{"formula": "AgSH", "sg": "Aem2", "xc": "r²SCAN+rVV10 shifted to the HSE06 gap", "calculated absorption onset energy minus bandgap [eV]": 0.40, "absorption threshold for vertical transitions at α = 10 μm⁻¹ [eV]": 3.34, "direct-transition absorption coefficient α(589 nm) [per μm]": 0.00, "ideal solar cell efficiency for a 0.5 μm thick absorber with direct absorption only [%]": 5.9}
{"formula": "Co3(BO3)(PO4)", "sg": "Cm", "xc": "r²SCAN+U", "mean atoms-in-molecules (AIM) charge on Co [e]": 1.45, "mean atoms-in-molecules (AIM) charge on B [e]": 2.42, "mean atoms-in-molecules (AIM) charge on P [e]": 3.89, "mean atoms-in-molecules (AIM) charge on O [e]": -1.52}
{"formula": "Ta3Mn8Al", "sg": "P3m1", "xc": "r2SCAN meta-GGA", "resistivity–mean free path product along the worst axis [×10⁻¹⁶ Ω m²]": 50.5}
{"formula": "Lu(HSeO3)(SeO3)·2H2O", "sg": "P212121", "xc": "r²SCAN+rVV10", "electric field gradient V_zz at Lu [×10²¹ V/m²]": -4.77, "Lu-site field-gradient asymmetry parameter": 0.41, "abs(C_Q) for Lu [MHz]": 402, "highest Lu NQR frequency [MHz]": 84.7}
{"formula": "PaPuCl5", "sg": "P21/m", "xc": "r²SCAN+rVV10", "size of the spin moment per protactinium atom with spin-orbit interaction included [μ_B]": 1.43, "size of the spin moment per plutonium atom with spin-orbit interaction included [μ_B]": 4.97, "total spin moment (SOC included) [μB per formula unit]": 7.79}
{"formula": "Sr2Rh4Bi3", "sg": "Cmce", "xc": "r2SCAN meta-GGA", "mean atoms-in-molecules (AIM) charge on Sr [e]": 1.34, "mean atoms-in-molecules (AIM) charge on Rh [e]": -0.70, "mean atoms-in-molecules (AIM) charge on Bi [e]": 0.04}
{"formula": "V2RhIrGe2", "sg": "Pm", "xc": "r2SCAN meta-GGA", "4s-projected electron count per Ge site in the occupied bands": 1.4, "germanium 4s band centre (filled states only, valence band top at zero) [eV]": -8.92, "4p-projected electron count per Ge site in the occupied bands": 3.1, "germanium 4p band centre (filled states only, valence band top at zero) [eV]": -3.14}
{"formula": "C6H16O4SSn", "sg": "P-1", "xc": "r²SCAN+rVV10", "energy above the ground-state hull [meV per atom]": 148, "crystal binding energy relative to isolated atoms [eV/atom]": 4.07, "theoretical density [g/cm³]": 1.94, "DFT+SOC formation energy [eV/atom]": -0.442}
{"formula": "CrMn3", "sg": "P4/mmm", "xc": "r2SCAN meta-GGA", "volume [Å^3/atom]": 14.6}
{"formula": "Ba2RhPtGa", "sg": "P4/nmm", "xc": "r2SCAN meta-GGA", "Rh–Ga nearest-neighbor distance [Å]": 2.49, "Ba–Pt nearest-neighbor distance [Å]": 3.11}
{"formula": "K2CuSi4O10", "sg": "P21/m", "xc": "r²SCAN+U", "magnetic moment [μB per atom]": 0.00}
{"formula": "Hg3SiS2F6", "sg": "P-3m1", "xc": "r²SCAN+rVV10", "Si–F nearest-neighbor distance [Å]": 1.70, "Hg–S nearest-neighbor distance [Å]": 2.36}
{"formula": "HfGeBr6", "sg": "C2/m", "xc": "r²SCAN+rVV10", "in-plane m_e* [mₑ]": 0.54, "electron density-of-states effective mass [mₑ]": 3.3, "300 K effective density of conduction-band states N_C [cm⁻³]": 1.5e+20, "energy offset of the second conduction band from the first [eV]": 0.05, "effective hole mass [mₑ]": 0.53, "in-plane hole effective mass [mₑ]": 0.37}
{"formula": "MnV4Se8", "sg": "F-43m", "xc": "r²SCAN shifted to the HSE06 gap", "direct-transition absorption coefficient α(589 nm) [per μm]": 35, "ideal solar cell efficiency for a 0.5 μm thick absorber with direct absorption only [%]": 29.8}
{"formula": "CaPdAs", "sg": "Pnma", "xc": "r2SCAN meta-GGA", "4d-projected electron count per Pd site in the occupied bands": 9.4, "occupied Pd 4d band center relative to the Fermi level [eV]": -3.03, "4s-projected electron count per As site in the occupied bands": 1.7, "occupied As 4s band center relative to the Fermi level [eV]": -11.20, "4p-projected electron count per As site in the occupied bands": 4.2, "occupied As 4p band center relative to the Fermi level [eV]": -3.06}
{"formula": "Cs5AsS4Br2", "sg": "Amm2", "xc": "r²SCAN+rVV10", "As–S nearest-neighbor distance [Å]": 2.17, "Cs–S nearest-neighbor distance [Å]": 3.37, "Cs–Br nearest-neighbor distance [Å]": 3.50}
{"formula": "Y4Mg5Sn6", "sg": "Cmc21", "xc": "r2SCAN meta-GGA", "partial DOS of Y 4d states at E_F per eV and Y atom": 0.17, "partial DOS of Sn 5s states at E_F per eV and Sn atom": 0.005, "partial DOS of Sn 5p states at E_F per eV and Sn atom": 0.11}
{"formula": "C6H4CaN2O5", "sg": "P21/c", "xc": "r²SCAN+rVV10", "2p-projected electron count per C site in the occupied bands": 2.4, "carbon 2p band centre (filled states only, valence band top at zero) [eV]": -5.57, "2p-projected electron count per O site in the occupied bands": 4.8, "oxygen 2p band centre (filled states only, valence band top at zero) [eV]": -2.89, "2p-projected electron count per N site in the occupied bands": 3.6, "nitrogen 2p band centre (filled states only, valence band top at zero) [eV]": -4.07}
{"formula": "C20H12FeN8Pd", "sg": "P-1", "xc": "r²SCAN+rVV10", "energy above the ground-state hull [meV per atom]": 264, "crystal binding energy relative to isolated atoms [eV/atom]": 5.37, "theoretical density [g/cm³]": 1.94}
{"formula": "Mg3ZrTi2N6", "sg": "C2/m", "xc": "r2SCAN meta-GGA", "4d-projected electron count per Zr site in the occupied bands": 2.1, "zirconium 4d band centre (filled states only, valence band top at zero) [eV]": -3.58, "3d-projected electron count per Ti site in the occupied bands": 2.2, "titanium 3d band centre (filled states only, valence band top at zero) [eV]": -3.25, "2p-projected electron count per N site in the occupied bands": 4.5, "nitrogen 2p band centre (filled states only, valence band top at zero) [eV]": -2.77}
{"formula": "SrRh2GaGe", "sg": "P4/nmm", "xc": "r2SCAN meta-GGA", "4s-projected electron count per Ge site in the occupied bands": 1.5, "occupied Ge 4s band center relative to the Fermi level [eV]": -9.30, "4p-projected electron count per Ge site in the occupied bands": 2.9, "occupied Ge 4p band center relative to the Fermi level [eV]": -3.50}
{"formula": "LaPd4Au", "sg": "F-43m", "xc": "r2SCAN meta-GGA", "5d-projected electron count per Au site in the occupied bands": 9.7, "occupied Au 5d band center relative to the Fermi level [eV]": -3.58}
{"formula": "Sc2Mg", "sg": "C2/m", "xc": "r2SCAN meta-GGA", "resistivity–mean free path product along the worst axis [×10⁻¹⁶ Ω m²]": 45.8}
{"formula": "NbNi12Si3", "sg": "P4/mmm", "xc": "r2SCAN meta-GGA", "density of states at the Fermi level [per eV per atom]": 0.22}
{"formula": "CuFeTeO6", "sg": "P42nm", "xc": "r²SCAN+U", "volume [Å^3/atom]": 10.5}
{"formula": "La2CoPtC", "sg": "P4/mmm", "xc": "r2SCAN meta-GGA", "imaginary dielectric function ε_2 (interband only) at 0.5 eV": 25, "imaginary dielectric function ε_2 (interband only) at 0.75 eV": 23, "imaginary dielectric function ε_2 (interband only) at 1 eV": 25, "imaginary dielectric function ε_2 (interband only) at 1.25 eV": 18, "imaginary dielectric function ε_2 (interband only) at 1.5 eV": 18, "imaginary dielectric function ε_2 (interband only) at 2 eV": 19}
{"formula": "SrGa2Al4", "sg": "Cmmm", "xc": "r2SCAN meta-GGA", "resistivity–mean free path product along the worst axis [×10⁻¹⁶ Ω m²]": 14.5}
{"formula": "C3H8N4O2", "sg": "P21/c", "xc": "r²SCAN+rVV10", "ΔE(VB1–VB2) [eV]": 0.00}
{"formula": "Mg8Pd2In", "sg": "C2/m", "xc": "r2SCAN meta-GGA", "density of states at the Fermi level [per eV per atom]": 0.28}
{"formula": "Fr2CeAg2Te4", "sg": "C2/m", "xc": "r²SCAN+rVV10 shifted to the HSE06 gap", "n(589 nm) nearly ⊥ bc": 2.80, "589 nm refractive index for polarization 9° off the c-axis": 2.80, "index of refraction along b at a wavelength of 589 nm": 2.96}
{"formula": "Sc5Ru6Sn", "sg": "Cmmm", "xc": "r2SCAN meta-GGA", "calculated energy gap [eV]": 0.00}
{"formula": "Sr3Ga8Ti3O20", "sg": "P-1", "xc": "r²SCAN+U", "elastic stiffness C44 [GPa]": 45.5, "elastic stiffness C55 [GPa]": 50.2, "elastic stiffness C66 [GPa]": 49.6, "elastic stiffness C14 [GPa]": -8.8, "elastic stiffness C15 [GPa]": -17.0, "elastic stiffness C16 [GPa]": -10.5}